Computed values

| Formula | Symmetry | System | Method | Remark | Result |
|---|---|---|---|---|---|
| BeZnS2 | Pmc21 | - | GLLB-SC | - | harmonic average of the effective mass of holes over crystal directions 0.634 m_0 |
| hexagonal BPt$_{2}$ | P6$_{3}$/mmc, no. 194 | - | PET-OMat-S (machine-learned potential) | - | relative energy vs. the Pnnm polymorph 68.03 meV atom⁻¹ |
| Cs2PbBr6 | Fm-3m | on the lattice of Cs2TiBr6 | TM | - | calculated minimum vertical band gap 0.204 eV |
| monoclinic Nb$_{2}$Ta | C2/m, no. 12 | +1.5% strain applied along the [100] axis | r2SCAN | - | DOS within ~0.2 eV of E$_{F}$ 1.397 states/eV per atom; average Fermi velocity 4.770 10⁵ m/s |
| rhombohedral Co$_{4}$Cr$_{3}$Zn | R$\bar{3}$m, no. 166 | - | PBEsol | without LO-TO splitting | highest phonon wavenumber at q = 0 (without LO–TO splitting) 277 cm^-1 |
| triclinic CaO$_{5}$PbZr | P$\bar{1}$, no. 2 | - | PBEsol | - | min. optical phonon freq. at Γ (imag. as negative) 62.43 cm^-1; ε$_{∞}$ (isotropic average) 5.366; zero-frequency electronic refractive index (directional average) 2.317 |
| CuIn | P6/mmm | - | SOGGA | - | min. optical phonon freq. at Γ (imag. as negative) 55.08 cm^-1 |
| monoclinic HfPt$_{2}$Se$_{4}$Te$_{4}$Zr | C2/m, no. 12 | - | rVV10 | - | mean Hf–neighbor distance (6 nearest neighbors) 2.901 angstrom; mean Zr–neighbor distance (6 nearest neighbors) 2.916 angstrom |
| tetragonal BeHgMg$_{2}$Te$_{4}$ | P$\bar{4}$2m, no. 111 | - | r2SCAN+D3(BJ) | - | cell volume per atom 30 Å³/atom |
| half-Heusler PdSbY | F$\bar{4}$3m, no. 216 | -2.4% (001) biaxial strain | r2SCAN | - | energy relative to the unstrained structure 14.64 meV atom⁻¹; average in-plane normal stress (+ tensile, − compressive) -4.228 GPa |
| rhombohedral BaCO$_{3}$ | R32, no. 155 | in the SrCO$_{3}$ lattice | HSE06 | - | calculated band gap 6.5 eV |
| monoclinic N | C2/c, no. 15 | -1% strain applied along the [001] axis | rev-vdW-DF2 | doubtful | lattice parameter b 4.111 angstrom |